{"formula": "(112̄0)-oriented C₂SiTi surface", "sg": "R3m", "case": "6.4-Å-thick slab", "xc": "HSE03", "theoretical minimum vertical band gap [eV]": 1.496}
{"formula": "(110)-oriented B3 magnesium monoxide surface", "case": "6.4-Å-thick slab", "xc": "GGA-PBE", "theoretical minimum vertical band gap [eV]": 3.236, "observed": "bulk MgO (rock-salt, Fm-3m): band gap = 7.8 eV (approximate)"}
{"formula": "(112̄0)-oriented Ge₂PbSi surface", "sg": "R3m", "case": "4.2-Å-thick slab", "xc": "GGA-PBE", "theoretical minimum vertical band gap [eV]": 0.639}
{"formula": "InCu3O2", "sg": "R-3m", "case": "(0001) surface, 9.7 Å film", "xc": "PBE+U", "theoretical minimum vertical band gap [eV]": 0.182}